Simulation summary

clean (111) surface of iridium, O atom (in CO; bonded to C) of the adsorbed product of the step Ni(CO)4 → Ni(CO)3* + CO*, coverage 0.98 per nm² by PBEsol ΔSCF on r2SCAN+rVV10 geometries (remark: its lab check passed, but had no case like this; the product may have lower forms) => BE(O 1s) relative to the Fermi edge with single-line experimental calibration 532.12 eV
Ta2O5 (amorphous, 4.7 surface OH per nm²), O atom (bonded to H and C, and to Ta of the surface) of intact adsorbed MeOH, coverage 0.79 per nm² by PBEsol ΔSCF on r2SCAN+rVV10 geometries (remark: its lab check passed, but had no case like this; one small patch, and a learned potential made the glass; the surface is metastable, as it has a lower form) => O 1s core ionization energy (relative to the vacuum level of the surface with no adsorbate, calibrated using one experimental peak) 538.79 eV, O 1s BE shift from the substrate signal 3.44 eV
α-cristobalite SiO2(101) with 4.9 Q³ silanols/nm², O atom (in CrHO3; bonded to H and Cr; accepting an H bond from O, donating an H bond to O) of the adsorbed product of the step O-CrO2Cl* + H2O → O-CrO2(OH)* + HCl (earlier: CrO2Cl2 binds at O-H and loses Cl as HCl), coverage 0.61 per nm² by HSE06 ΔSCF on r2SCAN+rVV10 geometries (remark: its lab check passed, but had no case like this; the product may have lower forms; less sure, as electrons probably drifted into a level that the hole pulls down) => O 1s core ionization energy (relative to the vacuum level of the surface with no adsorbate, calibrated using one experimental peak) 537.87 eV, O 1s BE shift from the substrate signal -0.08 eV
unfunctionalized (0001) face of hexagonal La2O3, O atom (bonded to C, and to 3 La of the surface) of intact adsorbed Mo(CO)6, coverage 0.83 per nm² by HSE06 ΔSCF on r2SCAN+rVV10 geometries (remark: its lab check passed, but had no case like this; a bond of the surface opens; a little less sure, as it converged slowly) => O 1s core ionization energy (relative to the vacuum level of the surface with no adsorbate, calibrated using one experimental peak) 535.61 eV